OH on β-Si3N4(0001) (6.0 Cl/nm², 6.0 NH/nm²), undissociated, 0.67 molecules/nm² by r2SCAN+rVV10 (remark: at best metastable, as a reacted form is lower in r2SCAN+rVV10) => shortest bond from adsorbate O to surface Cl 2.46 Å, shortest hydrogen bond (N-H···O, from the surface's H to the acceptor) 1.91 Å, largest change in O-H bond length on adsorption -0.002 Å